First-principles data

At the PBEsol level, ScInN2 (R3m, rhombohedral) shows a long-wavelength index of refraction (isotropic average) of 2.661. At the PBEsol level, CuBa2O2I (R-3m, rhombohedral) shows a long-wavelength index of refraction (isotropic average) of 2.052 and an optical birefringence (extraordinary minus ordinary) of -0.042. According to PBEsol, ZnBeS2 (P3m1, trigonal) has a long-wavelength index of refraction (isotropic average) of 2.388 and an optical birefringence (extraordinary minus ordinary) of 0.065. At the PBEsol level, Mg2CaAs2 (P-3m1, trigonal) shows a long-wavelength index of refraction (isotropic average) of 3.025. In experiments on LiAlO2 (phase not stated), the refractive index is 1.624 (at 589 nm, in the basal plane). According to PBEsol, α-LiAlO2 (R-3m) has a long-wavelength index of refraction (isotropic average) of 1.764 and an optical birefringence (extraordinary minus ordinary) of -0.053. Experiment gives ZnCO3 (R-3c) a refractive index of 1.7 and a size of the birefringence of 0.23 (smithsonite, at 589 nm). According to PBEsol, smithsonite (ZnCO3) (R-3c, rhombohedral) has a long-wavelength index of refraction (isotropic average) of 1.867 and an optical birefringence (extraordinary minus ordinary) of -0.255. According to PBEsol, BeLiPS4 (I-4, tetragonal) has a long-wavelength index of refraction (isotropic average) of 2.289 and an optical birefringence (extraordinary minus ordinary) of -0.003. At the PBEsol level, ScAl2N3 (I-4m2) shows a long-wavelength index of refraction (isotropic average) of 2.359 and an optical birefringence (extraordinary minus ordinary) of 0.033. At the PBEsol level, ZnMgSe2 (P3m1, trigonal) shows a long-wavelength index of refraction (isotropic average) of 2.443. Experimentally, unstrained C (diamond, Fd-3m) has a refractive index of 2.419 (visible). Experimentally, unstrained C (graphite, P63/mmc) has a size of the birefringence of 0.5 (single crystal). According to PBEsol, cubic diamond (C) (-1% (001) biaxial strain) has a long-wavelength index of refraction (isotropic average) of 2.418 and an optical birefringence (extraordinary minus ordinary) of 0.029. According to PBEsol, Ga4P3As (P-4m2) has a long-wavelength index of refraction (isotropic average) of 3.366. According to PBEsol, PdRb2C2 (P-3m1, trigonal) has a long-wavelength index of refraction (isotropic average) of 2.329. According to PBEsol, Mg2PI (R-3m, rhombohedral) has a long-wavelength index of refraction (isotropic average) of 2.750. According to PBEsol, InYAl2N4 (I-4) has a long-wavelength index of refraction (isotropic average) of 2.499 and an optical birefringence (extraordinary minus ordinary) of -0.060. At the PBEsol level, Sr2PBr (R-3m, rhombohedral) shows a long-wavelength index of refraction (isotropic average) of 2.387. According to PBEsol, AlPSe4 (I-4) has a long-wavelength index of refraction (isotropic average) of 2.703. At the PBEsol level, GaYScN3 (P3m1, trigonal) shows a long-wavelength index of refraction (isotropic average) of 3.133. At the PBEsol level, YAlN2 (P3m1) shows a long-wavelength index of refraction (isotropic average) of 2.501 and an optical birefringence (extraordinary minus ordinary) of -0.136. According to PBEsol, YLuO3 (P3m1, trigonal) has a long-wavelength index of refraction (isotropic average) of 2.137 and an optical birefringence (extraordinary minus ordinary) of -0.038. According to PBEsol, HfSiC2 (P3m1) has a long-wavelength index of refraction (isotropic average) of 3.462. According to PBEsol, PtZrGe (F-43m, cubic) has a long-wavelength index of refraction (isotropic average) of 4.153 and an optical birefringence (extraordinary minus ordinary) of 0.000. According to PBEsol, Y2ScInN4 (R-3m) has a long-wavelength index of refraction (isotropic average) of 3.143.